DFT results

Q: What does SevenNet-l3i5 (machine-learned potential) give for cubic GeTiO<sub>3</sub> [Pm-3m]?
A: The E<sub>f</sub> is -1.93 eV/atom.

Task: estimate the GGA-PBE result for orthorhombic In<sub>2</sub>Ga<sub>3</sub>BSb<sub>6</sub> [Pmm2].
Answer: E<sub>f</sub> 0.01 eV/atom